Al₅PAs₃Sb (C2, #5), C2 order with 50% unlike pairs by mBJ -> electron band mass 0.42 m0
Mg₃P₂ (C2/m, #12) by DFT-PBEsol -> electron band mass 0.39 m0
Al₆N₅As (R3, #146), -0.5% biaxial strain in the (0001) plane by DFT-HSE06 -> electron band mass 0.26 m0
Ge₆SSe₃Te₂ (P3m1, #156), +3% biaxial strain in the (0001) plane by GLLB-SC -> electron band mass 0.36 m0
CoCr₂SnO₆ (R3, #146) by DFT-r2SCAN (remark: doubtful) -> electron band mass 1.93 m0
C₁₂H₁₂Cl₄N₂Ni (P1̄, #2), on the lattice of C12H12Cl4N2Pd by rev-vdW-DF2 -> electron band mass 1.03 m0
NaAlSiS₄ (I4̄, #82) by MS0 (remark: doubtful) -> electron band mass 0.76 m0
SiF4 (C2/c) by r2SCAN+D3(BJ) -> electron band mass 0.63 m0